Formula; Symmetry; System; Method; Result
Hg3 S2 Te1; P3m1, No. 156; -; r²SCAN; "lattice parameter along the a axis 4.341 Å; lattice parameter c 10.68 Å; density 7.562 g/cc; average nearest-neighbour interatomic distance 2.603 Å; minimum nearest-neighbour distance 2.535 Å"
Heusler TiRu2Al; -; Pt_Ru, on 1 of 16 sublattice sites; GGA-PBEsol; "lattice parameter along the a axis 6.030 Å; mean dopant-site bond length (CN = 8) 2.650 Å; relative variation of the volume per atom 0.281 %"
Hg2SSe; P3m1; under -3% of biaxial strain in the (0001) plane; GGA-PBE; "lattice parameter along the a axis 4.206 Å; lattice parameter c 7.283 Å"
N3 Nb1 Ta1 Ti1; Pmm2, No. 25; -; GGA-PBEsol; "lattice parameter along the a axis 2.908 Å; b-axis length 8.408 Å; lattice parameter c 5.042 Å"